Compound; Space group; Case; Theory; Remark; Result
Ba⁺ + H⁻ ion-pair channel in gas-phase electron–BaH collisions; -; -; ωB97M-V//ωB97X-D3(BJ); not checked against measurements; thermochemical threshold energy at 0 K 6.48 eV
gaseous RuCpMe(CO)⁻; -; doublet, anion of: carbonyl(cyclopentadienyl)(methyl)ruthenium; ωB97X-D3(BJ); -; zero-point energy 3.446 eV
wurtzite Al0.67Sc0.33N with Zn on 8.33% of the cation sites and O on 8.33% of the anion sites; -; stress-free, one quasi-random Al28Sc16Zn4N44O4 cell; r2SCAN+rVV10; -; "density 3.620 g/cm³; effective polar phonon frequency (perpendicular to c) 598 cm-1; effective polar phonon frequency (along c) 411 cm-1"
H/Si(110) surface, H-covered everywhere but the reaction site; -; "reaction SiH2CH3* → SiH* + CH4(g) (elimination from an adsorbed fragment; the group's CH3 leaves with one of its own H atoms) at two bonded surface atoms (Ge-SiH2CH3 and Ge-H), 1.25 nm² cell"; transition-state theory on ωB97M-V//r2SCAN+rVV10; not checked against measurements; "log10 of the rate constant of crossing the barrier in s⁻¹ (from the start of the path, 400 °C) -8.3; log10 of the rate constant of crossing the barrier in s⁻¹ (from the start of the path, 600 °C) -3.2; log10 of the rate constant of crossing the barrier in s⁻¹ (from the start of the path, 800 °C) -0.1; log10 of the rate constant of crossing the barrier in s⁻¹ (from the start of the path, 1000 °C) 2.1"
clean Si(100)-p(2×2) surface with asymmetric dimers; -; C atom (bonded to O and Co, and to Si of the surface) of intact adsorbed Co(CO)3(NO), coverage 0.85 per nm²; HSE06 ΔSCF on r2SCAN+rVV10 geometries; "its lab check passed, but had no case like this; less sure, as electrons probably drifted into a level that the hole pulls down"; core-level C 1s binding energy (from the vacuum level of the adsorbate-free surface, calibrated to one measured line) 291.48 eV
gas-phase reaction Hf(MeCp)H3 → Hf(MeCp)H2 + H; -; -; ωB97M(2)//PBE0-D3(BJ); not checked against measurements; bond dissociation enthalpy at 298 K 333.4 kJ/mol
SiF2 adsorbed on hydroxylated α-Al2O3(0001), with 15.3 bridging OH per nm²; -; coverage 0.73 per nm², intact; r2SCAN+rVV10; -; "shortest bond from adsorbate Si to surface O 1.85 Å; shortest hydrogen bond (O-H···F, from the surface's H to the acceptor) 2.12 Å; largest change in Si-F bond length on adsorption 0.050 Å"
aqueous scission of the silicon–oxygen bond in Si(OH)3-OSiH3 (a molecular model for SiO2) by H3PO4 in the presence of H3O⁺; -; 3 further explicit waters, etchant at 1 mol/L, its parts already together, associative path; r2SCAN-D4/SMD//B3LYP-D4; "this method missed its lab check; a lower path may exist"; "Gibbs energy barrier at 25 °C (largest rise from the reactants or any minimum reached first) 62.8 kJ/mol; log10 of the Eyring rate per bond in s⁻¹ (25 °C, 1 mol/L of preassociated etchant) 1.8"
a Ga vacancy near the interface of pseudomorphic Al0.5Ga0.5N on GaN(0001); -; 6.0 Å into the Al0.5Ga0.5N from interface 2, the N face, (000-1), of GaN against Al0.5Ga0.5N, at a site bonded to 4 N; hybrid DFT (HSE06); "one site in one model; one charge is only metastable; the defect moves or rebonds away from this site; includes a wider rearrangement of the stack; not converged with the cell's size; this method missed its lab check; includes rebonding"; "vertical level above valence band of GaN (charge +4 to +3) 0.61 eV; relaxation energy after the vertical transition (charge +4 to +3) 0.78 eV; mass-weighted displacement ΔQ between the charge states (+4/+3) 12.9 amu^½ Å"
the aqueous cleavage of the Si-N bond of Si(NH2)2(OH)-N(SiH3)2 (a cluster model of silicon nitride) by HF; -; 3 further explicit waters, etchant at 1 mol/L, associative path; ωB97M-V/SMD//B3LYP-D4; "this method missed its lab check; in ωB97M-V/SMD it lies below a neighboring minimum, so is no barrier from that side"; Gibbs energy of the fourth transition state relative to the separated reactants (H transfer, 25 °C) 5.6 kJ/mol
amorphous GaZnO_x (Ga/Zn = 1/5); -; O atom (bonded to 4 Zn at 1.91 to 2.02 Å) (the higher in coupling of 2 such), defect-free, quenched sample 2; r2SCAN with semicore states; "such values missed their lab check; a learned potential made the glass"; quadrupole coupling C_Q of ¹⁷O -1.60 MHz
bare Ge(100), with buckled dimers (p(2×2)); -; "surface Ge atom (bonded to H and 3 Ge; 0.7 Å below the adsorbate-free surface's top heavy atom) beside reacted B2H6 (rearranged), coverage 0.78 per nm²"; PBEsol ΔSCF on r2SCAN+rVV10 geometries; "its lab check passed, but had no case like this; a 3p hole stands in for the 3d one; other products may be lower"; "core-level Ge 3d5/2 binding energy (from the vacuum level of the adsorbate-free surface, calibrated to one measured line) 34.10 eV; core-level Ge 3d5/2 binding-energy shift (relative to the substrate's own line) 0.28 eV"
amorphous SiO2 with 4.1 Si-CH3 per nm²; -; etch step (*O)2Si(CH3)2 + HF(g) + H2O(g) → (*O)2SiF(CH3) + CH4(g) + H2O(g) (HF replacing CH3, with H2O as the proton's relay), at the Si that starts bonded to O at 1.64, O at 1.65, C at 1.84 and C at 1.85 Å, whose 1.85 Å bond breaks, 1.45 nm² cell; HSE06-D3(BJ)//r2SCAN+rVV10; "not checked against measurements; a better way to the gas may need less; may include the release of crowding strain; one patch of a glass that a learned potential made; one site of one small amorphous model"; desorption energy of both gaseous products 0.49 eV
YNiSi; Pnma; r2SCAN structure, axes b < a < c; hybrid DFT (HSE06); -; mean Fermi velocity 5.18 ×10⁵ m/s
3.12 cat.% Y + 3.12 cat.% Sc co-doped tetragonal HfO2 (P42/nmc) with compensating O vacancies on 1.56% of O sites; -; stress-free, one quasi-random Hf30YScO63 cell; HSE06 on r2SCAN+rVV10 geometries; "not checked against measurements; the tetragonal cell is distorted, and is tetragonal only on average"; "highest filled level relative to the polar Pca21 phase's (aligned at the anions) -0.01 eV; lowest empty level relative to the polar Pca21 phase's (aligned at the anions) 0.81 eV"
In–O bond rupture by aqueous HF attack on indium silicate modeled as the [In(OH)3–OSi(OH)3]⁻ cluster; -; 3 further explicit waters, etchant at 1 mol/L, a path on which the metal first binds the new group; ωB97M-V/SMD//B3LYP-D4; "this method missed its lab check; includes the metal's uptake of water; the metal may hold too few waters; forms with a further bridge, which can be much lower, were left out"; electronic energy of the product complex relative to the separated reactants -85.2 kJ/mol